Computed values

1T-PtSe2 (P-3m1), +0.75% biaxial strain in the (0001) plane | r²SCAN | calculated bandgap 0.00 eV; vs expt.: PtSe2 (1T, P-3m1): band gap = 0.62 eV (film, bilayer, scanning tunneling spectroscopy)